DFT results

Calculations on a sheet of BiInSb2Se6 [Cm] (1 layer) with r2SCAN+D3(BJ) (remark: doubtful) yield an ionization energy of 5.6 eV. Calculations on Ta₄Co₅(100) [I4/mmm] (8.0 Å thin film) with hybrid DFT (HSE06) yield an electron work function of 3.7 eV. With DFT (r2SCAN), we obtain for CsCdBiBr₆ [P312] a V/N of 42 Å^3/atom. Calculations on cesium borohydride(001) [F-43m] (10.8 Å thin film) with DFT (r2SCAN) yield an E_vac − E_CBM of 0.7 eV. Calculations on Y₂ScZn [P4mm] with DFT (PBEsol) yield a N(E) within ~0.4 eV of E_F of 1.250 states/eV per atom. With AK13, we obtain for CdHg₂Te₃ [Cmc2₁] a computed band gap of 0.5 eV. Calculations on IrNi(10-10) [R-3m] (6.1 Å thin film) with hybrid DFT (HSE06) yield a computed band gap of 0.0 eV. Calculations on Y2CuNi3Ge4 [P-4m2] with SOGGA11 yield a N(E) within ~0.4 eV of E_F of 0.458 states/eV per atom. With SevenNet-l3i5 (machine-learned potential), we obtain for Nb6Al7 [R-3m] a bulk modulus K of 155 GPa. With DFT (PBEsol), we obtain for Ag2Cr2TiSe6 [P-31m] an a-axis length of 6.257 Å, a unit-cell edge length c of 6.497 Å, a calculated density of 6.344 g/cm^3, an average nearest-neighbor distance ⟨d_NN⟩ of 2.573 Å and a minimum interatomic distance of 2.531 Å. Calculations on SrCo₂GeP [I4mm] with PET-OMat-S (machine-learned potential) yield a bulk modulus K of 72 GPa. With DFT (r2SCAN), we obtain for La₃Pd₂NiSn₃ [P-62m] an a-axis length of 7.684 Å, a unit-cell edge length c of 4.120 Å, a calculated density of 8.231 g/cm^3, an average nearest-neighbor distance ⟨d_NN⟩ of 2.925 Å and a minimum interatomic distance of 2.756 Å. With hybrid DFT (HSE06), we obtain for Sc₂Cu₂Bi [P4/mbm] (remark: doubtful: it includes the strain energy of another functional's geometry) a formation enthalpy of -0.4 eV per atom. With r2SCAN-L, we obtain for Sb substituting for Pt in TiPtSe3Te [P3m1] (1 in 4) a N(E) within ~0.4 eV of E_F of 0.478 states/eV per atom. With SOGGA11, we obtain for the neutral V_Sb defect in perovskite CrMn₂SbO₆ (40 atoms/cell) (remark: not the ground state) a net μ_spin per cell of 47 μB and a highest spin moment of any atom of 4.443 μB. Calculations on the (100) surface of TaAu5 [C2/m] (17.9 Å film) with hybrid DFT (HSE06) yield a computed band gap of 0.0 eV. With PET-OMat-S (machine-learned potential), we obtain for HfFeIrGa [F-43m] a bulk modulus K of 190 GPa. Calculations on Zr₂PtSi₂ [Immm] with hybrid DFT (HSE06) yield a computed band gap of 0.0 eV. Calculations on SrY₃In₂(110) [Pmc2₁] (4.7 Å thin film) with hybrid DFT (HSE06) yield an electron work function of 3.2 eV. With r2SCAN+D3(BJ)-ATM, we obtain for the neutral V_Sc defect in a sheet of ScSeCl (36 atoms/cell) (remark: doubtful) an E_vac − E_CBM of 6.5 eV. Calculations on Bi substituting for Se (next to 1 Ca, 4 Mg and 1 Mn) in CaMg2MnSe4 [Fmmm] (1 in 16) with PET-OMat-S (machine-learned potential) yield a substitution energy E_sub of 2.9 eV. Calculations on Mg₃CuAl₃Ge₂ [P31m] with DFT (r2SCAN) yield a N(E) within ~0.4 eV of E_F of 0.236 states/eV per atom. Calculations on the (100) surface of K2NaScF6 [I4/m] (8.9 Å film) with hybrid DFT (HSE06) yield an E_vac − E_CBM of 1.4 eV. Calculations on scandium(III) telluride(010) [P2₁/m] (10.1 Å thin film) with revTPSS yield an E_vac − E_CBM of 4.5 eV. With SG4, we obtain for PtNiZn₃(001) [C2/c] (8.6 Å thin film) an electron work function of 4.7 eV. Calculations on ordered Pt₂CuIn₀.₅Ga₀.₅ [I4/mmm] with OFR2 yield a computed band gap of 0.0 eV. With DFT (r2SCAN), we obtain for Fr₂TaOCl₅(100) [I4mm] (14.2 Å thin film) a surface formation energy of 0.1 J/m^2. With DFT (PBEsol), we obtain for ordered Mg₀.₂Cd₀.₄Zn₀.₄S [Imm2] a lowest zone-centre optic mode frequency (negative when imaginary) of 42.98 cm^-1. With DFT (r2SCAN), we obtain for α-VIr(100) [Cmmm] (11.5 Å thin film) a surface formation energy of 3.5 J/m^2. Calculations on the Li_Ca defect (site 2 of 2) in Ca₃As₂P [P-62m] (on 1 of 18 sublattice sites) with hybrid DFT (HSE06) (remark: doubtful: it includes the strain energy of another functional's geometry) yield a substitution energy E_sub of 2.1 eV. With MACE-MPA-0 (machine-learned potential), we obtain for ordered Ta₀.₂Nb₀.₈N [Cm] a formation enthalpy of -1.1 eV per atom. With DFT (r2SCAN), we obtain for Na₂TlPO₄ [I-42m] a computed width of the largest electronic gap close to E_F of 4.003 eV and a computed energy gap between occupied and unoccupied states of 4.003 eV.